reaction NH3* → NH2* + H* on Ru(0001) precovered with 2.0 tmm per nm², 1.02 nm² cell, tmm: trimethylenemethane; harmonic transition-state theory on RPBE//rev-vdW-DF2; log10 of the forward rate coefficient in s⁻¹ at 200 °C 0.7; log10 of the forward rate coefficient in s⁻¹ at 300 °C 2.8; log10 of the forward rate coefficient in s⁻¹ at 400 °C 4.2; base-10 logarithm of the per-site reverse rate constant in s⁻¹ at 300 °C and unit coverages 0.9
polar orthorhombic (Pca21) ZrO2 with Ca on 3.12% of the cation sites and compensating vacancies on 1.56% of the O sites, (001) film at 0% biaxial strain, one quasi-random Zr31CaO63 cell, uniform polarization reversal with the polar and spacer layers swapping roles; LDA (remark: the same calculation in r2SCAN+rVV10 missed its lab check; real films switch at far lower fields); intrinsic Ec from the steepest slope of the path (forward) 7.5 MV/cm; intrinsic coercive field for backward switching, from the steepest slope of the energy path 6.7 MV/cm
hydroxylated m-HfO₂(1̄11) with terminal and bridging OH coverages of 2.3 and 2.3 nm⁻², surface Hf atom (bonded to 5 O, and to F of the adsorbate; 2.0 Å below the adsorbate-free surface's top heavy atom) beside reacted NF3 (split into FN (on O) and 2 × F (on Hf)), surface coverage 0.76 nm⁻²; PBEsol ΔSCF on r²SCAN+rVV10 geometries (remark: its lab check passed, but had no case like this; other products may be lower; less sure for a transition metal in a compound); Hf 4f7/2 chemical shift referenced to the substrate's own Hf 4f7/2 line 0.41 eV
bare (110) face of tungsten, reaction HfCl4 → HfCl3* + Cl* at a full inhibitor layer of ethanethiol (bound by EtSH → C2H5S* + ½ H2; 6.1 per nm²), less one molecule per cell,, 1.48 nm² surface unit cell, gas-phase pressure of 10 Pa; transition-state theory on r²SCAN+rVV10 (remark: not checked against measurements; from a constrained structure, not a true saddle; the top may be a constrained point on the way into the layer; with estimated vibrations); Arrhenius activation energy of the surface reaction starting from the adsorbed state at 250 °C 0.32 eV; log10 of the prefactor of the reaction from the adsorbed state in s⁻¹ at 250 °C 12.1; log10 of the forward rate constant from the adsorbed state (s⁻¹) at 250 °C 9.1; log10 of the reverse rate constant in s⁻¹ at 250 °C -0.3; log10 of the forward turnover frequency in s⁻¹ at 250 °C, neglecting the reverse reaction 0.8
amorphous 1:2:1 indium-gallium-zinc oxide, O atom (bonded to 2 In, 1 Ga and 1 Zn; 2.93 Å from the defect) at an O vacancy (charge 0; the missing O was bonded to 1 In, 1 Ga and 1 Zn; nearest metals Ga at 1.6 Å, Zn at 1.8 Å, In at 2.0 Å, Zn at 3.4 Å and Ga at 3.5 Å); HSE06 on r²SCAN geometries (remark: such values missed their lab check; a learned potential made the glass); C_Q(¹⁷O) -2.77 MHz
a-Si₃N₄ with 4.3 NH₂/nm² and 4.3 NH/nm², reaction [C2H3O2]* + Hf(NMe2)4 → NMe2* + [C2H3O2]Hf(NMe2)3 (Hf(NMe2)4 = tetrakis(dimethylamido)hafnium) at a full inhibitor layer of acetic acid (bound by AcOH + NH2* → C2H3O2* + NH3; 4.3 per nm²), 1.16 nm² surface unit cell, gas-phase pressure of 10 Pa; transition-state theory on ωB97M-V//r²SCAN+rVV10 (remark: not checked against measurements; an unconfirmed saddle; its edge-sharing tetrahedra may be unusually reactive; one patch of a glass that a learned potential made; the slab has a lower form; with estimated vibrations); log10 of the net rate per site in s⁻¹ at 150 °C, ignoring competing reactions -15.3; log10 of the net rate per site in s⁻¹ at 250 °C, ignoring competing reactions -13.6; log10 of the net rate per site in s⁻¹ at 350 °C, ignoring competing reactions -12.4
gas-phase ion-pair formation e⁻ + SnMe3(OMe) → SnMe2(OMe)⁺ + CH3⁻ + e⁻; ωB97M-V//ωB97X-D3(BJ) (remark: not checked against measurements); 0 K thermochemical threshold energy 9.41 eV
MoH(O)₂Cl···SiCl(CH₃)₃ product complex formed by gas-phase ligand exchange between MoO₂Cl₂ and SiH(CH₃)₃, calculated as a singlet; ωB97X-D3(BJ); r(Si–Cl) for the bond made in the reaction 2.12 Å; MBO of the Si–Cl bond that forms in the reaction 0.88
(321) twin boundary in rutile SnO2; PBEsol (remark: not checked against measurements); excess energy of the grain boundary per unit area 1.160 J/m2
atomic H adsorbed on Rh(111) precovered with 6.0 I per nm², 1.01 nm² cell; RPBE//rev-vdW-DF2 (remark: the same calculation in rev-vdW-DF2 missed its lab check on clean surfaces); ΔE_form, H₂(g) reference -0.14 eV; coverage-induced change in adsorption energy from the clean surface (positive if weaker) 0.24 eV
the reaction Ta(CH3O)2(NH3)* → Ta(CH3OH)(CH3O)(NH2)* on N-terminated ε-TaN(10-11); rev-vdW-DF2 (remark: this method missed its lab check); activation barrier relative to the adsorbed reactant 1.23 eV
CoSi2 in Fm-3m, fluorite-type structure, in tension along [100], other stresses relaxed; r²SCAN (remark: not checked against measurements; run without spin, though a magnetic state lies lower at the highest stress; in r2SCAN an instability sets in before the peak); engineering tensile strain at peak stress 57.5 %
the reaction Mo(N(CH3)2)4* → Mo(N(CH3)2)3* + N(CH3)2* on Mo(110) precovered with 4.6 H per nm², 1.75 nm² cell; harmonic transition-state theory on rev-vdW-DF2 (remark: this method missed its lab check on clean surfaces' barriers; may be too fast, as any rise to the separated fragments isn't counted); log10 of the forward rate coefficient in s⁻¹ at 200 °C 12.7; log10 of the forward rate coefficient in s⁻¹ at 300 °C 12.7; log10 of the forward rate coefficient in s⁻¹ at 400 °C 12.6; log10 of the reactive sticking probability at 300 °C, assuming no blocking by the layer 0.0
carbon-depositing step CH₂C* → CH₂* + C* on mixed aluminum/rhodium-terminated RhAl(110); rev-vdW-DF2; C–C separation in the transition state of the bond undergoing scission 2.26 Å; absolute value of the transition-state imaginary frequency, frozen slab 263 cm-1; Bader charge on the adsorbate in the transition state (net) -1.26 e; ΔZPE‡ (forward) -0.08 eV
gas-phase dissociation IrCp(C2H4) → IrCp + C2H4; r²SCAN-D4//ωB97X-D3(BJ) (remark: not checked against measurements); dissociation energy at 0 K 2.99 eV
the D022 Al3Nb(112) / 7 atomic planes of Ta-terminated rock-salt TaN(111) / D022 Al3Nb(112) junction, listed from the bottom up, matched at 3:10:3 surface cells, strained by up to 1.4%, each crystal's close-packed rows turned from the last one's by 28° then 28°, the two leads aligned; r²SCAN (remark: an idealized interface; a lower structure may exist); interplanar spacing across the interface between TaN and the upper Al₃Nb 2.44 Å; d_min(N-Al) between the TaN and the top Al₃Nb 3.52 Å; d_min(Ta-Al) between the TaN and the top Al₃Nb 2.62 Å; d_min(Ta-Nb) between the TaN and the top Al₃Nb 2.78 Å